DFT results

Calculations on LiNiO2 (I41/amd) with r2SCAN (remark: the magnetic order is undecided) yield a net magnetic moment of 0.25 μB/atom.
Calculations on BaZnSn2Se6 (P1) with r2SCAN+rVV10 yield a net magnetic moment of 0.00 μB/atom.
Calculations on Ca2FeTaO6 (R3) with r2SCAN+U yield a net magnetic moment of 0.00 μB/atom.
With r2SCAN, we obtain for LiPt2In (Fm-3m) a net magnetic moment of 0.00 μB/atom.
Calculations on La2OsO5 (I4/m) with PBE yield a net magnetic moment of 0.00 μB/atom.
With PBE, we obtain for Sm3InN (Pm-3m) (remark: 4f moments left out) a net magnetic moment of 0.00 μB/atom.
With r2SCAN, we obtain for filled skutterudite BaFe4Sb12 a net magnetic moment of 0.00 μB/atom.
Calculations on YCd2 (Cmmm) with r2SCAN yield a net magnetic moment of 0.00 μB/atom.
Calculations on LaNi2In (Pmma) with r2SCAN yield a net magnetic moment of 0.00 μB/atom.
Calculations on Th6Ni5Bi4Sb4 (I-4) with r2SCAN yield a net magnetic moment of 0.00 μB/atom.
Calculations on LaCoPH (P4/nmm) with r2SCAN (remark: the magnetic order is undecided) yield a net magnetic moment of 0.16 μB/atom.
With r2SCANh, we obtain for LiCuMgS2 (P2/m) a net magnetic moment of 0.00 μB/atom.
Calculations on La3TlC (Pm-3m) with r2SCAN yield a net magnetic moment of 0.00 μB/atom.
Calculations on Rb2KHoF6 (P21/c) with r2SCAN+rVV10 (remark: 4f moments left out) yield a net magnetic moment of 0.00 μB/atom.
Calculations on Eu2PdSi3 (P6/mmm) with r2SCAN yield a net magnetic moment of 1.16 μB/atom.
Calculations on Zn2Hf5O11F2 (P1) with HSE06 yield a net magnetic moment of 0.00 μB/atom.
Calculations on AgNiCl3 (R-3) with r2SCAN yield a net magnetic moment of 0.00 μB/atom.
With r2SCAN, we obtain for Li6UO6 (R-3m) a net magnetic moment of 0.00 μB/atom.
Calculations on KBeNbO4 (P63) with r2SCANh yield a net magnetic moment of 0.00 μB/atom.
With HSEsol, we obtain for Na2PdSb2 (Cmcm) a net magnetic moment of 0.00 μB/atom.
Calculations on Cr3TeBr4Cl3 (P3m1) with r2SCAN+rVV10 yield a net magnetic moment of 0.00 μB/atom.
With r2SCAN, we obtain for RbBe2PS (Amm2) a net magnetic moment of 0.00 μB/atom.
With r2SCAN, we obtain for LuB2C4 (Cmmm) a net magnetic moment of 0.00 μB/atom.
With r2SCAN+U, we obtain for Rb2FeI3Br (P21) (remark: the magnetic order is undecided) a net magnetic moment of 0.57 μB/atom.
Calculations on AlSeBr (P3m1) with r2SCAN+D4 yield a net magnetic moment of 0.00 μB/atom.
With r2SCAN0, we obtain for bridgmanite (MgSiO3) (Pnma) a net magnetic moment of 0.00 μB/atom.
With r2SCAN+U, we obtain for PbFe2Si2O8 (P-3) a net magnetic moment of 0.00 μB/atom.
Calculations on ZrNTe (R-3m) with r2SCAN yield a net magnetic moment of 0.00 μB/atom.
Calculations on Ba3SbBr3 (Pm-3m) with r2SCAN+rVV10 yield a net magnetic moment of 0.00 μB/atom.
With r2SCAN, we obtain for NiH2 (I41/amd) a net magnetic moment of 0.00 μB/atom.
Calculations on NaGdPb (P63/mmc) with PBE yield a net magnetic moment of 0.00 μB/atom.
Calculations on LiRh2Ir (Imm2) with PBE yield a net magnetic moment of 0.00 μB/atom.